Simulation summary

r2SCAN meta-GGA gives an In atom (bonded to 5 O; to 6 O without the defect; 2.25 Å from the defect) at an O vacancy (charge +2; the missing O was bonded to 4 In and 1 Zn; nearest metals In at 2.3 Å, In at 2.3 Å, Zn at 2.4 Å, In at 2.4 Å and In at 2.5 Å) in non-crystalline In-Zn oxide of metal composition In:Zn = 2:1 (remark: such values missed their lab check, which had only other elements; a learned potential made the glass) a ¹¹⁵In quadrupole coupling C_Q (eQV_zz/h) of -227 MHz and an asymmetry parameter η of the electric field gradient tensor of 0.42.
r2SCAN+rVV10 on r2SCAN geometries predicts that (0001) cleavage through a layer of substitutional V on Ru sites in Ru [P6_3/mmc] (3.95 V atoms/nm² (1 per 4 primitive surface cells), charge-neutral supercell, cleaved between atomic layers 2.13 Å apart) (remark: the same calculation in r2SCAN missed its lab check; r2SCAN probably overstates the clean faces' magnetism) has a relaxed ΔW_sep per V atom (bulk-to-surface E_seg, negative if embrittling) of 0.05 eV and a relative change in relaxed work of separation with respect to the pure crystal of 0.5 %.
HISS gives manganese at a substitutional site in cubic diamond (C) (μ_tot(q = 0) = 1 μB, μ_tot(q = -1) = 0 μB) (remark: this method missed its lab check) an acceptor ionization energy (0/-1) of 3.42 eV and a transition level ε(0/-1) measured down from the CBM of 2.60 eV.
optB88-vdW on rev-vdW-DF2 geometries predicts that an ordered monolayer of the thiol C11H24OS (R-SH → RS* + H*, R = 11-hydroxyundecyl, H* on a surface anion) on bare wurtzite ZnO(10-10) (remark: this kind of calculation missed its lab check) has a packing density with the lowest energy per molecule among 2.98, 3.98 and 4.47 of 2.98 molecules/nm².
HSE06-D3(BJ)//r2SCAN+rVV10 predicts that the reaction O-H* + Ta(NMe2)5 → O-Ta(NMe2)4* + HNMe2 (first ligand exchange) on a-SiO2 (4.1 OH/nm²) (1.45 nm² surface cell) (remark: r2SCAN+rVV10 missed its lab check on barriers; a barrierless path may exist; a lower path may exist; one patch of a glass that a learned potential made) has a reaction barrier with respect to the adsorbed initial state of 0.03 eV, an energy of the activated complex with the isolated reactants taken as zero of -1.26 eV, a reverse barrier from the adsorbed products of 0.61 eV and an overall kinetic barrier (largest E_later − E_earlier over all pairs of states, counting desorption) of 0.21 eV.
r2SCAN meta-GGA predicts that cleavage along the (111) plane of CdSe [F-43m] (fracture surfaces ending in Cd and Se layers respectively, originally 2.65 Å apart) has a rigid decohesion energy at an opening of 1.4 Å of 1.189 J/m², a rigid decohesion energy at an opening of 1.9 Å of 1.468 J/m², a rigid decohesion energy at an opening of 2.6 Å of 1.676 J/m² and a rigid decohesion energy at an opening of 3.6 Å of 1.812 J/m².
transition-state theory on RPBE//r2SCAN+rVV10 gives the etch step (*Si)2(*SiCl)SiCl + ClF(g) → (*Si)2SiClF + *SiCl2 (ClF breaking the Si-Si dimer bond) on Si(100)-(2×1), with one Cl on each dimer atom (1.18 nm² cell) (remark: r2SCAN+rVV10 missed its lab check on barriers; a lower path may exist; for an etchant aimed at that atom, though a free one may go elsewhere) a log₁₀[r(1 Torr, 25 °C)/s⁻¹] for reaction from the gas phase (r per free site) of -16.6, a log₁₀[r(1 Torr, 250 °C)/s⁻¹] for reaction from the gas phase (r per free site) of -8.4 and a log₁₀[r(1 Torr, 600 °C)/s⁻¹] for reaction from the gas phase (r per free site) of -3.9.
RPBE on r2SCAN geometries predicts that a lanthanum atom occupying a platinum lattice site in PtAl2 [Fm-3m] (remark: not checked against measurements) has a La impurity formation energy, referenced to bulk La and bulk Pt of 3.50 eV.
transition-state theory with Eckart tunneling on ωB97M-V//ωB97X-D3(BJ) predicts that the metathesis reaction Pt(CH3)2(CO)2 + SiCl(CH3)3 → Pt(CH3)Cl(CO)2 + Si(CH3)4 in the gas phase (remark: not checked against measurements) has a log10 k_HPL at 100 °C (k in cm³/molecule/s) of -43.9, a log10 k_HPL at 200 °C (k in cm³/molecule/s) of -38.0, a log10 k_HPL at 300 °C (k in cm³/molecule/s) of -34.1 and a log10 k_HPL at 400 °C (k in cm³/molecule/s) of -31.3.
r2SCAN meta-GGA gives an O atom (bonded to 2 In and 1 Ga; 3.48 Å from the defect) at an O vacancy holding one H (charge +1; as H on metal; the missing O was bonded to 2 In and 1 Ga; nearest metals Ga at 2.0 Å, In at 2.1 Å, In at 2.2 Å, In at 3.4 Å and In at 3.6 Å) in amorphous In-Ga oxide (In:Ga = 2:1) (remark: not checked against measurements; a learned potential made the glass; includes a lasting rearrangement of the glass; without the cell's charged background, about 0.2 eV higher per unit of positive charge; with the core hole its sign may differ) an O 1s binding energy shift in the initial-state approximation, relative to the O mean in the pristine film of -0.01 eV and an initial-state chemical shift of the O 1s XPS binding energy from the same atom's defect-free value of 0.07 eV.
LDA on r2SCAN+rVV10 geometries predicts that a slab of Pca2_1 Hf0.5Zr0.5O2(111) in contact on both sides with the (111) surface of short-circuited platinum electrodes (6 cation planes thick, ordered alloy, fcc Pt strained to fit the film, abrupt single-domain model, polarization counted from cubic fluorite, with 1/2 N added for each outermost cation at its top interface, polarized away from the top interface) (remark: not checked against measurements; an electrode reconstructed; an electrode reconstructed in the reference capacitor; includes any change in the interface's reconstruction) has a formation energy with respect to the stoichiometric interface and N2 at 0 K, without corrections of 0.61 eV per N added.
r2SCAN+rVV10 gives the reaction S-S + H2O → S-OH + H-S of one molecule with one S-S bond in a-GeS2 (at one 2.05 Å bond picked for a low product, with the attacked S bonded to 2 S, and the leaving S to 1 S and 1 Ge at an angle of 98° to the bond) (remark: this method missed its lab check on reaction energies; a learned potential made the glass) a G(products) − G(reactants) at 25 °C with each gas at 1 bar of 0.99 eV, a G(products) − G(reactants) at 400 °C with each gas at 1 bar of 1.54 eV and a G(products) − G(reactants) at 900 °C with each gas at 1 bar of 2.22 eV.
rev-vdW-DF2 with HSE06 band edges gives a phosphorus atom occupying an oxygen lattice site in tetragonal PbTiO3 (at the 2c position, 2 × Ti at ⟨d⟩ = 1.97 Å, Δμ = 0 for every species exchanged, relative to its elemental phase) (remark: an unsure finite-size correction; not checked against measurements) a preferred defect charge q with the electron chemical potential at mid-gap of 5 e.
DFT (PBEsol) predicts that randomly distributed W_Al substitutional defects in NiAl [Pm-3m] (c = 2.8/100 per lattice site, or 6% relative to Al sites only) has an atomic RMSD from ideal lattice sites of 0.04 Å and a maximum principal strain relative to the perfect crystal at equal volume, in any cell, ±2 percentage points of 0.3 %.
r2SCAN+rVV10//rev-vdW-DF2 gives an adlayer of OH on Ir(100) (1.19 nm² cell) (remark: at best metastable in rev-vdW-DF2) an average formation energy per adsorbate at a coverage of 15.1 nm⁻², relative to gas-phase H2O and H2 of -0.07 eV.
HSE06 hybrid DFT predicts that a defect pair of a calcium atom occupying an aluminum lattice site and a beryllium atom occupying an aluminum lattice site in 2H-AlN (charge -1, spin 1/2, about C1 symmetry, nucleus: N with 1 Be at 1.79 Å, 2 Al at 1.90 to 1.92 Å and 1 Ca at 2.21 Å, with the most spin) has a l = 1 component of the spin population in the atom's PAW sphere of 0.494 electrons.